zinc-blende GaAs, Na dopant on a Ga site (NaGa) | hybrid DFT (HSE06) | nearest-neighbour Na–As distance, charge state 0: 2.73 angstrom | distance of the Na atom from the lattice site, charge 0: 0.99 angstrom | nearest-neighbour Na–As distance, charge state -1: 2.60 angstrom | distance of the Na atom from the lattice site, charge -1: 0.59 angstrom
CuAu-I Ga<sub>0.5</sub>Al<sub>0.5</sub>As, interstitial Na (Na<sub>i</sub>), ordered alloy | DFT (r2SCAN) (remark: this charge state isn't settled) | nearest-neighbour Na–As distance, charge state -1: 2.66 angstrom
In3AlAs4 (P-43m), Na on Al's site, an ordered alloy | hybrid DFT (HSE06) | nearest-neighbour Na–As distance, charge state 0: 2.79 angstrom | distance of the Na atom from the lattice site, charge 0: 0.56 angstrom | nearest-neighbour Na–As distance, charge state -1: 2.73 angstrom | distance of the Na atom from the lattice site, charge -1: 0.51 angstrom | nearest-neighbour Na–As distance, charge state -2: 2.67 angstrom | distance of the Na atom from the lattice site, charge -2: 0.03 angstrom